Computed values

- Hf3Si2 [P4/mbm], Pd(Si), 1 out of 12: DFT (PBEsol) density of states within about 0.4 eV of the Fermi level 0.710 states/eV per atom
- PtY2Zn3 [Pmm2], In(Zn) (next to 2 Pt and 1 Zn), 1 out of 24: DFT (r2SCAN) density of states within about 0.4 eV of the Fermi level 0.589 states/eV per atom
- HfMoSi [Pnma], neutral V(Mo), 24-atom host supercell, chemical potentials taken from the elemental phases: DFT (PBEsol) formation energy 2.57 eV
- Ba2IP7 [P21/m], S(P) (site 5 of 5), 1 out of 28: HISS computed widest gap near the Fermi level 1.257 eV, computed gap between filled and empty levels 1.257 eV, net spin moment of the cell 1 μB, largest spin moment on one atom 0.222 μB
- S10Sn4Ti [P-3m1]: HSE06+D3(BJ) computed widest gap near the Fermi level 1.211 eV, computed gap between filled and empty levels 1.211 eV
- AgSe3SrY [P21/m]: hybrid DFT (HSE06) computed band gap 1.67 eV
- AlTe4Zn2 [P-42m], Ni(Zn), 1 out of 8: DFT (r2SCAN) density of states within about 0.4 eV of the Fermi level 0.500 states/eV per atom
- Ti2SiMoC4 [P3m1]: WC density of states within about 0.4 eV of the Fermi level 0.316 states/eV per atom
- AgCd2AlS4 [I-42m], (100) surface, 14.3 Å film: r2SCAN+D3(BJ)-ATM ionization energy 6.57 eV
- scandium triiodide (ScI3), atomically thin sheet: hybrid DFT (HSE06) lattice constant a 7.307 Å, height between the outermost atoms 3.340 Å
- ordered Mg0.25Hg0.25Zn0.5Te [P3m1], neutral Zn(Hg), 32-atom host supercell, chemical potentials taken from the elemental phases: DFT (r2SCAN) formation energy -0.80 eV
- TiPtAu [I4mm], neutral Pt vacancy, 27-atom cell, from the pure elements: DFT (r2SCAN) formation energy 1.91 eV
- CdSn2Te3 [I4/mmm], neutral V(Sn), simulation box of 30 atoms: DFT (r2SCAN) mean outward shift of the defect site's first shell of neighbours 0.047 Å, largest shift of a host atom 0.193 Å
- BiSn3Te4 [R-3m]: hybrid DFT (HSE06) computed band gap 0.00 eV
- MnAu6Ag2 [C2/m], (100) surface, 8.6 Å film: hybrid DFT (HSE06) (remark: doubtful: it includes the strain energy of another functional's geometry) surface energy 1.01 J/m2
- Ag5Mg4Zr (110) [P4/mmm], thickness t = 8.9 Å: GAM (remark: doubtful: it includes the strain energy of another functional's geometry) surface energy 1.12 J/m2